Computed values

formula; case; method; remark; result
bare RuAl(110) surface; "N atom (bonded to 2 C and Zr; N-C 1.43 Å, N-Zr 2.08 Å) of intact adsorbed Zr(NMe2)4, at a coverage of 1.00/nm²"; RPBE ΔSCF on r2SCAN+rVV10 geometries; its lab check passed, but had no case like this; N 1s XPS peak position on a Fermi-referenced binding-energy scale calibrated with one measured line 398.04 eV
AlN(10-10), with one NH2 on each top Al and one H on each top N; "surface N atom (bonded to 3 H and Al; donating an H bond to N, donating an H bond to S; 0.1 Å above the adsorbate-free surface's top heavy atom) beside reacted H2S (split into SH (with no bond to the surface) and H (on N)), coverage 1.08 per nm²"; HSE06 ΔSCF on r2SCAN+rVV10 geometries; "its lab check passed, but had no case like this; other products may be lower"; "nitrogen 1s ionisation energy referred to the adsorbate-free surface's vacuum level after calibration against a single measured line 403.90 eV; N 1s binding energy shift relative to the substrate peak 2.97 eV"
pristine (-111) facet of m-HfO2; "N atom (in C9H24HfN3; bonded to 2 C and Hf) of the adsorbed product of the step Hf(NEtMe)4 → Hf(NEtMe)3* + NEtMe*, at a coverage of 0.76/nm²"; HSE06 ΔSCF on r2SCAN+rVV10 geometries; "its lab check passed, but had no case like this; the product may have lower forms"; nitrogen 1s ionisation energy referred to the adsorbate-free surface's vacuum level after calibration against a single measured line 402.94 eV
amorphous Si3N4 with 4.3 NH2 and 4.3 NH per nm²; "surface N atom (bonded to 3 Si; 3.2 Å below the surface's top heavy atom)"; HSE06 ΔSCF on r2SCAN+rVV10 geometries; "its lab check passed, but had no case like this; one small patch, and a learned potential made the glass; the surface is metastable, as it has a lower form"; EB(N 1s) (E_vac = 0, calibrated to one experimental line) 400.49 eV
bare α-Al2O3(0001); "N atom (in C9H24HfN3; bonded to 2 C and Hf, and to Al of the surface; one of 2 alike) of the adsorbed product of the step Hf(NEtMe)4 → Hf(NEtMe)3* + NEtMe*, coverage 0.73 per nm²"; r2SCAN ΔSCF on r2SCAN+rVV10 geometries; "its lab check passed, but had no case like this; the product may have lower forms"; nitrogen 1s ionisation energy referred to the adsorbate-free surface's vacuum level after calibration against a single measured line 403.53 eV
O-terminated TiN(111) (1 ML of O on the sites of the next N layer, with H on one third of the O atoms); N atom (bonded to 2 H and 2 C) of intact adsorbed HNMe2, at a coverage of 1.08/nm²; RPBE ΔSCF on r2SCAN+rVV10 geometries; "its lab check passed, but had no case like this; an idealized termination; at best metastable, as a reacted form is lower; the hole is probably overscreened in this small cell"; "N 1s XPS peak position on a Fermi-referenced binding-energy scale calibrated with one measured line 401.64 eV; N 1s binding energy shift relative to the substrate peak 4.42 eV"
OH-terminated α-cristobalite SiO2(101) bearing 4.9 single Si–OH groups per square nanometer; "N atom (in C6H19HfN4; bonded to H, N and Hf; accepting an H bond from O) of the adsorbed product of the step O-Hf(NEtMe)3* + N2H4 → O-Hf(NEtMe)2(NHNH2)* + HNEtMe (earlier: Hf(NEtMe)4 binds at O-H and loses NEtMe as HNEtMe), at a coverage of 0.61/nm²"; HSE06 ΔSCF on r2SCAN+rVV10 geometries; "its lab check passed, but had no case like this; the product may have lower forms"; nitrogen 1s ionisation energy referred to the adsorbate-free surface's vacuum level after calibration against a single measured line 404.60 eV
TiN(111)/m-HfO2(001)/TiN(111) stack; mean line of the regular N atoms inside the electrode in a stack; LAK ΔSCF on r2SCAN geometries; one small model of the interface; Fermi-level-referenced N 1s binding energy (calibrated with one measured line) 397.00 eV
1 ML H(fcc)/Ru(0001); "N atom (in C8H25MoN4; bonded to 2 C and Mo; N-C 1.45 Å, N-Mo 1.97 Å; one of 2 alike) of reacted Mo(NMe2)4 (turned into C8H25MoN4 (with H from the slab, on Ru)), at a coverage of 0.99/nm²"; RPBE ΔSCF on r2SCAN+rVV10 geometries; "its lab check passed, but had no case like this; other products may be lower"; N 1s XPS peak position on a Fermi-referenced binding-energy scale calibrated with one measured line 398.26 eV
Si3N4 on the polar faces of Al0.25Ga0.75N; mean line of the regular N atoms inside the Al0.25Ga0.75N in a stack; PBEsol ΔSCF on HSE06 geometries; one small model of the interface; EB(N 1s) vs. Al0.25Ga0.75N VBM, calibrated on one measured line 395.91 eV
clean Rh(111); N atom (bonded to H and 2 Si) of intact adsorbed SiMe3(NHSiMe3), at a coverage of 1.01/nm²; r2SCAN ΔSCF on r2SCAN+rVV10 geometries; "its lab check passed, but had no case like this; at best metastable, as a reacted form is lower"; N 1s XPS peak position on a Fermi-referenced binding-energy scale calibrated with one measured line 397.26 eV
amorphous InGaZnO4 surface with OH at an areal density of 6.9 nm⁻²; "N atom (in C6H18N3Ti; bonded to 2 C and Ti; one of 2 alike) of the adsorbed product of the step O-H* + Ti(NMe2)4 → O-Ti(NMe2)3* + HNMe2, at a coverage of 0.86/nm²"; HSE06 ΔSCF on r2SCAN+rVV10 geometries; "its lab check passed, but had no case like this; one small patch, and a learned potential made the glass; the surface is metastable, as it has a lower form; the product may have lower forms"; nitrogen 1s ionisation energy referred to the adsorbate-free surface's vacuum level after calibration against a single measured line 402.18 eV
Si(100)-p(2×2) (clean, buckled dimers); N atom (bonded to 2 C and Si) of intact adsorbed SiH(NMe2)3, at a coverage of 0.85/nm²; r2SCAN ΔSCF on r2SCAN+rVV10 geometries; "its lab check passed, but had no case like this; at best metastable, as a reacted form is lower"; nitrogen 1s ionisation energy referred to the adsorbate-free surface's vacuum level after calibration against a single measured line 405.42 eV
gaseous tetrakis(dimethylamido)zirconium (Zr(NMe2)4); "N atom (bonded to 2 C and Zr; one of 4 alike), isolated-molecule calculation"; HSE06 ΔSCF on r2SCAN+rVV10 geometries; its lab check passed, but lacked some of these elements; "EB(N 1s) (E_vac = 0, calibrated to one experimental line) 402.87 eV; N 1s XPS peak shift in binding energy, referenced to N with 3 bonded H neighbours in NH3 vapour -2.65 eV"
hydroxylated (-111) surface of monoclinic ZrO2 with 4.5 bridging OH groups per nm²; "N atom (in C2H7NOZr; bonded to 2 C and Zr, and to Zr of the surface) of the adsorbed product of the step (O)2Zr(NMe2)2* + H2O → (O)2Zr(NMe2)(OH)* + HNMe2 (earlier: Zr(NMe2)4 binds at O-H and loses NMe2 as HNMe2, then the grafted group loses NMe2 as HNMe2 to another O-H), at a coverage of 0.75/nm²"; PBEsol ΔSCF on r2SCAN+rVV10 geometries; "its lab check passed, but had no case like this; the product may have lower forms"; nitrogen 1s ionisation energy referred to the adsorbate-free surface's vacuum level after calibration against a single measured line 402.38 eV
CoSi2(111) without adsorbates, its outer trilayer consisting of one Co plane between two Si planes; N atom (bonded to N, and to Co of the surface) of intact adsorbed N2, at a coverage of 0.91/nm²; RPBE ΔSCF on r2SCAN+rVV10 geometries; its lab check passed, but had no case like this; N 1s XPS peak position on a Fermi-referenced binding-energy scale calibrated with one measured line 400.27 eV
Ir(111)-(2×2) with 0.25 ML of O in fcc sites; "N atom (bonded to 2 C and Hf, and to Ir of the surface; one of 2 alike) of intact adsorbed Hf(NMe2)4, at a coverage of 0.98/nm²"; RPBE ΔSCF on r2SCAN+rVV10 geometries; its lab check passed, but had no case like this; N 1s XPS peak position on a Fermi-referenced binding-energy scale calibrated with one measured line 397.87 eV
gaseous hydrogen cyanide (HCN); N atom (bonded to C), isolated-molecule calculation; HSE06 ΔSCF on r2SCAN+rVV10 geometries; -; "EB(N 1s) (E_vac = 0, calibrated to one experimental line) 406.76 eV; N 1s XPS peak shift in binding energy, referenced to N with 3 bonded H neighbours in NH3 vapour 1.24 eV"
hydroxylated anatase TiO2(001) at a terminal OH coverage of 4.7 nm⁻²; "N atom (in C4H13N2OTi; bonded to 2 C and Ti; one of 2 alike) of the adsorbed product of the step O-Ti(NMe2)3* + H2O → O-Ti(NMe2)2(OH)* + HNMe2 (earlier: Ti(NMe2)4 binds at O-H and loses NMe2 as HNMe2), at a coverage of 0.78/nm²"; HSE06 ΔSCF on r2SCAN+rVV10 geometries; "its lab check passed, but had no case like this; the real surface's full reconstruction is left out; the product may have lower forms"; nitrogen 1s ionisation energy referred to the adsorbate-free surface's vacuum level after calibration against a single measured line 402.92 eV
monoclinic ZrO2(010) between TiN(001) electrodes with 5.5 more O per nm²; "N atom (bonded to 1 N at 1.35 Å and 3 Ti at 2.01 to 2.06 Å; 2.7 Å from the defect's centre; in the electrode's outer plane) at interstitial O (2.4 Å into the electrode from the electrode's outer plane) in a stack"; r2SCAN ΔSCF; "atoms' shifts narrowly missed their lab check; one small model of the interface; includes a wider rearrangement of the stack; atoms move off their sites"; "Fermi-level-referenced N 1s binding energy (calibrated with one measured line) 397.42 eV; N 1s XPS peak shift on the binding-energy scale, measured from the mean position inside the defect-free electrode 0.24 eV"
clean Cu(111); N atom (bonded to 2 H and N, and to Cu of the surface) of intact adsorbed Me2NNH2, at a coverage of 1.14/nm²; r2SCAN ΔSCF on r2SCAN+rVV10 geometries; its lab check passed, but had no case like this; N 1s XPS peak position on a Fermi-referenced binding-energy scale calibrated with one measured line 400.78 eV
clean (010) face of orthorhombic NiSi (Pnma, shortest axis b); N atom (bonded to 2 C and Si, and to Si of the surface) of intact adsorbed SiH2(NMe2)2, at a coverage of 0.89/nm²; r2SCAN ΔSCF on r2SCAN+rVV10 geometries; "its lab check passed, but had no case like this; the thin slab distorts; the surface is metastable, as it has a lower form"; N 1s XPS peak position on a Fermi-referenced binding-energy scale calibrated with one measured line 399.96 eV